{"compound": "cubic LiCu3MnSe4", "space_group": "P-43m", "system": "neutral vacancy on the Mn sublattice (V_{Mn}), supercell size: 36 atoms", "method": "PBEsol+DMFT", "remark": "doubtful: differences from other cells or methods may come from unequal k-meshes, smearings or other settings", "max. long-lived d moment (PM state) [μ_B]": 3.232, "max. d-shell μ_inst [μ_B]": 3.511}
{"compound": "Pd2NiAu", "space_group": "R-3m", "system": "(11-20) surface, 8.3 Å film", "method": "DFT-r2SCAN", "workfunction [eV]": 4.71}
{"compound": "cubic perovskite BaMoO3", "space_group": "Pm-3m", "system": "K atom occupying a Ba lattice site (K_{Ba}), 1-in-8 replacement", "method": "DFT-r2SCAN", "a [Å]": 4.024, "mean distance between the dopant and its 12 nearest neighbours [Å]": 2.849, "relative change in volume per atom [%]": -0.983}
{"compound": "tetragonal Ca3PClBr2", "space_group": "P4/mmm", "method": "PET-OMAD-S (machine-learned potential)", "ΔEf [eV per atom]": -1.93}